1. OH-terminated α-cristobalite SiO2(101) with 4.9 single Si-OH groups per nm², band of the O-H stretch of hydrogen-bonded OH bonded to Si (one mode per cell) at the reacting site before the step Hf-O-H* + SiMe3(NMe2) → Hf-O-SiMe3* + HNMe2 (earlier: HfCl4 binds at O-H and loses Cl as HCl, then H2O replaces the grafted group's Cl with OH, releasing HCl (three times)), computational cell 1.6 nm² in area: r2SCAN+rVV10 (remark: not checked against measurements) surface-normal component of the infrared intensity per cell 190 km/mol